Simulation summary

r2SCAN meta-GGA run on a-GaZnO (Ga:Zn = 1:2), Zn atom (bonded to 4 O; 3.96 Å from the defect) at an O vacancy holding one H (charge -1; as H on metal; the missing O was bonded to 1 Ga and 3 Zn; nearest metals Ga at 1.7 Å, Zn at 1.9 Å, Zn at 2.1 Å, Zn at 2.3 Å and Ga at 3.5 Å) (remark: such values missed their lab check; a learned potential made the glass; metals trap two of the electrons, and in HSE06 such forms are almost never as stable as charge +1) finished: nuclear quadrupole coupling constant C_Q of ⁶⁷Zn = 15.2 MHz, asymmetry parameter η of the electric field gradient tensor = 0.56
HSE06 on r2SCAN geometries run on a-GaZnO (Ga:Zn = 1:5), Zn atom (bonded to 4 O; 3.23 Å from the defect) at an O vacancy with one H 2.3 Å away (charge -1; as H on metal; the missing O was bonded to 2 Ga and 1 Zn; the metals nearest to the vacant site are Ga at 1.6 Å, Ga at 1.8 Å, Zn at 2.5 Å, Zn at 2.9 Å and Zn at 3.3 Å) (remark: such values missed their lab check; a learned potential made the glass; metals trap two of the electrons, and in HSE06 such forms are almost never as stable as charge +1) finished: nuclear quadrupole coupling constant C_Q of ⁶⁷Zn = 22.7 MHz